Calculated properties

According to unimolecular rate theory on PBE0-D3(BJ), gaseous Ru(PF3)5 (10 Pa in 100 Pa of N2) (remark: the same calculation in ωB97M-V missed its lab check on main-group rates) has a log10 of an upper bound on the total one-step unimolecular decomposition rate in s⁻¹ (200 °C) of -0.6.
At the unimolecular rate theory on CCSD(T)//PBE0-D3(BJ) level, gaseous Al(CH3)Cl2 (10 Pa in 100 Pa of N2) (remark: the same calculation in ωB97M-V missed its lab check on main-group rates) shows a log10 of an upper bound on the total one-step unimolecular decomposition rate in s⁻¹ (100 °C) of -31.2.